Compound	Space group	Method	Result
Y4Co3Ga	Pmm2	r2SCAN	atomic volume 21.6 Å3/atom
AgZn3Ga3	P63/m	r2SCAN	(ρλ)_max (worst transport axis) 11.5 ×10⁻¹⁶ Ω m²
LaMgNiAl	Cmc21	r2SCAN	unscreened free-electron (Drude) plasma energy 2.70 eV; unscreened plasma energy (minimum over polarisation directions) 2.52 eV; lowest plasmon energy ħω_pl 12.84 eV; αs (opaque sample) 42 %; visible light transmission (VLT) through a 10 nm film 18 %; width of the photon-energy range with hyperbolic dispersion 0.00 eV
Zr4Ir7Sn6	Im-3m	r2SCAN	incompressibility 185 GPa
AgAsS2	C2/c	r2SCAN	elastic stiffness constant C11 77.5 GPa; elastic stiffness constant C12 33.6 GPa; elastic stiffness constant C13 38.3 GPa; elastic stiffness constant C22 57.1 GPa; elastic stiffness constant C23 20.3 GPa; elastic stiffness constant C33 99.2 GPa
ScNi4Sn	F-43m	r2SCAN	Vzz at the Sc nucleus 0.00 ×10²¹ V/m²; Vzz at the Ni nucleus -4.81 ×10²¹ V/m²; ηQ(Ni) 0.00; absolute value of eQV_zz/h at the nickel nucleus 18.9 MHz; highest pure quadrupole resonance frequency of nickel 9.43 MHz; Vzz at the Sn nucleus 0.00 ×10²¹ V/m²
triclinic cobalt metavanadate	-	r²SCAN+U	hole band mass in a direction inclined at 16° to [001] 3.2 m0; hole effective mass mh* at 16° from [100] 4.4 m0
La8Bi4SbTe3	R-3m	r²SCAN+rVV10	E_f -1.56 eV/atom